DFT results

[r²SCAN] LaAuSn (space group P63mc), -1% biaxial strain in the (0001) plane (remark: without LO-TO splitting): ω_max(Γ) = 160 cm⁻¹
[MACE-MPA-0 (machine-learned potential)] VCrC (space group P3m1): G_Hill = 112.3 GPa, Young's modulus (Voigt–Reuss–Hill average) = 296.5 GPa, elastic stiffness coefficient c11 = 429.4 GPa, elastic stiffness coefficient c12 = 148.3 GPa, elastic stiffness coefficient c13 = 197.6 GPa, elastic stiffness coefficient c33 = 551.4 GPa
[optB88-vdW] Sc3NiZn2 (space group P4/mmm): enthalpy of formation = -0.5 eV per atom
[LDA] CaAg2Se2 (space group P-3m1): atomic volume = 21 Å³ per atom